| formula | space group | case | functional | ionization potential [eV] |
|---|---|---|---|---|
| Na3PS4 | - | (001) film, ~14 Å thick, indexed on the ordered crystal's axes, outermost S replaced by O | WC | 4.83 |
| HfZrS4 | C2/m | sheet, 1 layer | PBE0@PBE | 7.26 |